Compound & Space group & System & Theory & Magnetic ions' share of the states at the poorer edge of the gap by DMFT, taken as 0 if there is no gap or a wide band sets it [%] \\
\hline
tetragonal Co₄Ge₅ & P4̄c2 & double counting: fixed, bands: r2scan, kelvin: 600 & r2SCAN+DMFT at 600 K with a fixed double counting & 0.00 \\